{"compound": "monoclinic LiFe2P3O10", "space_group": "P21/m", "method": "r2SCAN+U", "Vzz at the Li nucleus [×10²¹ V/m²]": 0.29, "lithium electric field gradient (EFG) asymmetry parameter": 0.35, "absolute value of the nuclear quadrupole coupling constant of lithium [MHz]": 0.277, "highest Li NQR frequency [MHz]": 0.142, "Vzz at the Fe nucleus [×10²¹ V/m²]": 19.0, "iron electric field gradient (EFG) asymmetry parameter": 0.07}
{"compound": "orthorhombic Y2NCl3", "space_group": "Pbcn", "method": "r2SCAN", "Vzz at the Y nucleus [×10²¹ V/m²]": 9.83, "yttrium electric field gradient (EFG) asymmetry parameter": 0.50, "Vzz at the N nucleus [×10²¹ V/m²]": -0.98, "nitrogen electric field gradient (EFG) asymmetry parameter": 0.43, "absolute value of the nuclear quadrupole coupling constant of nitrogen [MHz]": 0.486, "highest N NQR frequency [MHz]": 0.417}
{"compound": "tetragonal La4Mg3Zn", "space_group": "P4/mmm", "method": "r2SCAN", "Vzz at the Zn nucleus [×10²¹ V/m²]": -0.22, "zinc electric field gradient (EFG) asymmetry parameter": 0.00, "absolute value of the nuclear quadrupole coupling constant of zinc [MHz]": 0.657, "highest Zn NQR frequency [MHz]": 0.197}
{"compound": "orthorhombic BaPt2Ga4", "space_group": "Immm", "method": "r2SCAN", "Vzz at the Ba nucleus [×10²¹ V/m²]": -1.83, "barium electric field gradient (EFG) asymmetry parameter": 0.46, "absolute value of the nuclear quadrupole coupling constant of barium [MHz]": 10.5, "highest Ba NQR frequency [MHz]": 5.42, "Vzz at the Ga nucleus [×10²¹ V/m²]": 1.58, "gallium electric field gradient (EFG) asymmetry parameter": 0.26}
{"compound": "Sr3Zn7Al2", "space_group": "R-3m", "method": "r2SCAN", "Vzz at the Al nucleus [×10²¹ V/m²]": -1.35, "aluminum electric field gradient (EFG) asymmetry parameter": 0.00, "absolute value of the nuclear quadrupole coupling constant of aluminum [MHz]": 4.79, "highest Al NQR frequency [MHz]": 1.44}
{"compound": "orthorhombic Cs2AgI3", "space_group": "Pnma", "method": "r2SCAN+rVV10", "Vzz at the Ag nucleus [×10²¹ V/m²]": -2.30, "silver electric field gradient (EFG) asymmetry parameter": 0.74}
{"compound": "rhombohedral Sc4ZrAl2", "space_group": "R-3m", "method": "r2SCAN", "Vzz at the Zr nucleus [×10²¹ V/m²]": -0.55, "zirconium electric field gradient (EFG) asymmetry parameter": 0.00, "absolute value of the nuclear quadrupole coupling constant of zirconium [MHz]": 2.34, "highest Zr NQR frequency [MHz]": 0.703, "Vzz at the Al nucleus [×10²¹ V/m²]": 0.70, "aluminum electric field gradient (EFG) asymmetry parameter": 0.00}
{"compound": "tetragonal ScPd5Al", "space_group": "P4/mmm", "method": "r2SCAN", "Vzz at the Sc nucleus [×10²¹ V/m²]": -0.66, "scandium electric field gradient (EFG) asymmetry parameter": 0.00, "absolute value of the nuclear quadrupole coupling constant of scandium [MHz]": 3.50, "highest Sc NQR frequency [MHz]": 0.751, "Vzz at the Al nucleus [×10²¹ V/m²]": -0.56, "aluminum electric field gradient (EFG) asymmetry parameter": 0.00}
{"compound": "tetragonal Zr2FeZn", "space_group": "P4/mmm", "method": "r2SCAN", "Vzz at the Zn nucleus [×10²¹ V/m²]": 0.00}
{"compound": "tetragonal SrFeGe", "space_group": "P4/nmm", "method": "r2SCAN", "Vzz at the Sr nucleus [×10²¹ V/m²]": 2.05, "strontium electric field gradient (EFG) asymmetry parameter": 0.05, "absolute value of the nuclear quadrupole coupling constant of strontium [MHz]": 15.1, "highest Sr NQR frequency [MHz]": 2.52, "Vzz at the Fe nucleus [×10²¹ V/m²]": -0.51, "iron electric field gradient (EFG) asymmetry parameter": 0.33}
{"compound": "Mg6Ni16As7", "space_group": "Fm-3m", "method": "r2SCAN", "Vzz at the Mg nucleus [×10²¹ V/m²]": 0.46, "magnesium electric field gradient (EFG) asymmetry parameter": 0.00, "absolute value of the nuclear quadrupole coupling constant of magnesium [MHz]": 2.21, "highest Mg NQR frequency [MHz]": 0.662}
{"compound": "tetragonal Ca2Pd4AgSb3", "space_group": "P-4m2", "method": "r2SCAN", "Vzz at the Ca nucleus [×10²¹ V/m²]": 0.52, "calcium electric field gradient (EFG) asymmetry parameter": 0.08, "absolute value of the nuclear quadrupole coupling constant of calcium [MHz]": 0.513, "highest Ca NQR frequency [MHz]": 0.110, "Vzz at the Ag nucleus [×10²¹ V/m²]": 4.94, "silver electric field gradient (EFG) asymmetry parameter": 0.00}